First-principles data

formula  space group  case  functional  spin-up minus spin-down p occupation in the atom's PAW sphere [electrons]
quartz (silicon(IV) oxide)  No. 154  C_Si-F_O associate, charge 0, spin 1/2, about C1 symmetry, nucleus: O with 1 C at 1.34 Å and 1 Si at 1.60 Å, 1.34 Å from the atom with the most spin  hybrid DFT (HSE06)  0.058